First-principles data

With DFT (r2SCAN), we obtain for brookite (titanium dioxide) a maximum first-shell bond length around oxygen of 2.054 Å.